First-principles data

Formula & Space group & Theory & Remark & Optical absorption edge at 1 μm⁻¹ (direct transitions only) [eV] & Calculated blueshift of the absorption onset from the bandgap [eV] & Optical absorption edge at 10 μm⁻¹ (direct transitions only) [eV] & α$_{direct}$ at λ = 589 nm [per μm] & Theoretical maximum power conversion efficiency of a 0.5 μm thick solar cell from direct absorption [%] \\
\hline
Tl$_2$Rb$_3$Cl$_3$F$_2$ & I4/mmm & r²SCAN+rVV10 shifted to the HSE06 gap & - & 5.05 & 0.23 & 5.07 & 0.00 & 0.0 \\
tetragonal yttrium oxide fluoride & - & r²SCAN shifted to the HSE06 gap & - & 6.74 & 0.29 & 7.66 & 0.00 & 0.0 \\
KLa5V2O13 & C2/m & r²SCAN shifted to the HSE06 gap & - & 4.64 & 0.23 & 5.33 & 0.00 & 0.0 \\
LiPbPO4 & Pna21 & r²SCAN shifted to the HSE06 gap & - & 5.25 & 0.46 & 5.74 & 0.00 & 0.0 \\
lead hafnium bromide (PbHfBr$_6$) & C2/m & r²SCAN+rVV10 shifted to the HSE06 gap & - & 3.74 & 0.00 & 3.85 & 0.00 & 0.4 \\
C$_{10}$H$_6$Cu$_2$N$_4$ & C2/c & r²SCAN+rVV10 shifted to the HSE06 gap & - & 2.91 & 0.16 & 3.17 & 0.00 & 5.5 \\
C$_{14}$H$_{13}$IN$_2$O$_5$ & Cc & r²SCAN+rVV10 shifted to the HSE06 gap & - & 4.05 & 0.03 & 4.48 & 0.00 & 0.0 \\
sodium cerium plutonium sulfide (Na$_3$Ce$_2$PuS$_6$) & C2/m & r²SCAN shifted to the HSE06 gap & - & 2.82 & 0.00 & 4.60 & 0.00 & 4.0 \\
rubidium hafnium hydride (Rb$_2$HfH$_6$) & Ama2 & r²SCAN shifted to the HSE06 gap & - & 4.30 & 0.25 & 4.55 & 0.00 & 0.0 \\
InGaCl4 & Pnma & r²SCAN+rVV10 shifted to the HSE06 gap & - & 4.69 & 0.22 & 5.05 & 0.00 & 0.0 \\
potassium strontium terbium bromide (KSrTbBr$_6$) & P$\bar{3}$1c & r²SCAN+rVV10 shifted to the HSE06 gap & 4f levels left out & 5.78 & 0.12 & 5.84 & 0.00 & 0.0 \\
cerium mercury fluoride (CeHg$_2$F$_8$) & I$\bar{4}$2m & r²SCAN shifted to the HSE06 gap & - & 3.73 & 0.05 & 3.92 & 0.00 & 0.5 \\
K4CeY3S8 & R-3m & r²SCAN+rVV10 shifted to the HSE06 gap & - & 3.16 & 0.32 & 5.51 & 0.00 & 2.7 \\
C$_{13}$H$_{16}$F$_3$NO & P$\bar{1}$ & r²SCAN+rVV10 shifted to the HSE06 gap & - & 4.96 & 0.01 & 5.00 & 0.00 & 0.0 \\
In2PaCl6 & P21/c & r²SCAN+rVV10 shifted to the HSE06 gap & - & 3.89 & 0.63 & 5.75 & 0.00 & 0.4 \\
ushkovite (MgFe$_2$(PO$_4$)$_2$(OH)$_2$·8H$_2$O) & - & r²SCAN+U shifted to the HSE06 gap & - & 3.87 & 0.03 & 4.43 & 0.00 & 0.1 \\